First-principles data

Crystal; Space group; Theory; Remark; Result
Sn16In31NiSe16; P2; r2SCAN+rVV10; -; "density 5.50 g/cm³; energy above competing phases 82 meV/atom; cohesive energy 3.17 eV/atom; states at Fermi level 0.00 per eV per atom"
Sr6CdHfB6O18; R-3; DFT (r2SCAN); -; electronic permittivity by r2SCAN 3.12
AgCaLi2; Pnna; RPBE; −0.94 eV on another face; adsorption energy of N by RPBE -0.27 eV
BeGeN2; Pna21; DFT (r2SCAN); no self-trapped carrier was found; hole self-trapping energy 0.00 eV